First-principles data

[GGA-PBEsol] Rb3NbSe3Te (space group R3m), neutral Nb vacancy, 32-atom cell, from the pure elements: formation energy E_f = 3.4 eV